Calculated properties

When PtCs₂Br₃Cl (Amm2) is calculated with r²SCAN+SOC, the r2SCAN band gap with spin-orbit coupling is 1.74 eV. When Y₂SiAs (Cmcm) is calculated with r²SCAN, the average QTAIM atomic volume of Y is 16.2 Å3, the average QTAIM atomic volume of Si is 27.9 Å3 and the average QTAIM atomic volume of As is 33.4 Å3. We ran r²SCAN on CuVO3F (P-1) and found that its conduction-band effective mass is 3.20 mₑ. We ran r²SCAN on Fe2VAl (Fm-3m) and found that its number of electrons in occupied 3d states per Fe atom is 7.0, its mean energy of the filled iron 3d states measured from the valence band edge is -1.85 eV, its number of electrons in occupied 3d states per V atom is 3.9, its mean energy of the filled vanadium 3d states measured from the valence band edge is -2.55 eV, its number of electrons in occupied 3p states per Al atom is 2.6 and its mean energy of the filled aluminum 3p states measured from the valence band edge is -3.53 eV. When LaPSe (Pnma) is calculated with r²SCAN+rVV10, the average QTAIM atomic volume of La is 20.9 Å3, the average QTAIM atomic volume of P is 23.6 Å3 and the average QTAIM atomic volume of Se is 29.8 Å3. When Nb₇Ta₃ (C2/m) is calculated with r²SCAN, the density of states at the Fermi energy is 1.33 per eV per atom. We ran r²SCAN on Rh₄Sc₃Y (R3̄m) and found that its real part of the dielectric function at 633 nm is -5.1 and its imaginary part of the dielectric function at 633 nm is 12. We ran r²SCAN on AlNiPt₂ (P4/mmm) and found that its density of states at the Fermi energy is 0.42 per eV per atom.